{"formula": "MoCl5 adsorbed on Mo(110) precovered with 5.3 Cl per nm²", "case": "1.12 nm² cell", "xc": "RPBE//rev-vdW-DF2", "remark": "the same calculation in rev-vdW-DF2 missed its lab check on clean surfaces; the layer rearranges into a higher form than its reference, and a lower one may exist; it may split as it lands; an adsorbed state may be short-lived", "change in adsorption energy relative to the clean surface (positive = weaker binding) [eV]": 2.22}
{"formula": "HCHO* on Ru(0001) at an EtCp precoverage of 1.9 nm⁻²", "case": "simulation cell of 1.59 nm² in the surface plane", "xc": "optB88-vdW//rev-vdW-DF2", "remark": "the same calculation in rev-vdW-DF2 missed its lab check on clean surfaces; the clean surface's cell may differ in width", "change in adsorption energy relative to the clean surface (positive = weaker binding) [eV]": 0.01}